Calculated properties

Within HSE06, Tc_Ti in rutile (titanium(IV) oxide) (charge +1, spin 1, about C2 symmetry, nucleus: Ti with 6 O at 1.93 to 1.99 Å, 3.58 Å from the atom with the most spin, mean of 2 alike) (remark: hardly checked against measurements for such a metal) is found to have a smallest-magnitude principal value of the ⁴⁷Ti hyperfine tensor of -0.82 MHz, a ⁴⁷Ti principal hyperfine coupling constant (intermediate in magnitude) of -0.96 MHz, a principal titanium-47 hyperfine parameter of greatest magnitude of -1.54 MHz and a core correction A1c to the isotropic ⁴⁷Ti HFCC of 0.32 MHz.
The Ti_Hf-V_Si complex in hafnon (hafnium(IV) silicate) (charge -3, spin 1/2, about Cs symmetry, nucleus: Ti with 6 O at 1.75 to 2.39 Å, part of the defect, 3.73 Å from the atom with the most spin) was studied in HSE06 (remark: transition-metal guests' couplings missed their lab check), where its smallest-magnitude principal value of the ⁴⁷Ti hyperfine tensor equals -0.08 MHz, its ⁴⁷Ti principal hyperfine coupling constant (intermediate in magnitude) equals 0.21 MHz, its principal titanium-47 hyperfine parameter of greatest magnitude equals 0.34 MHz and its core correction A1c to the isotropic ⁴⁷Ti HFCC equals 0.08 MHz.